Simulation summary

## As_2O≡Ga• centre near the interface of Al2O3 on Ga-terminated GaAs(001), 0.8 Å into the GaAs from interface 1, the upper cation-terminated (001) face of GaAs against Al2O3, total charge +1, reaction: Ga-H → bare Ga + H in a nearby bond
r2SCAN results
remark: one path at one site in one model; the bonds that change differ from those named; the products have a lower arrangement; not checked against measurements
energy of the final state relative to the neutral passivated site alone and a hole at the valence edge of GaAs: 1.32 eV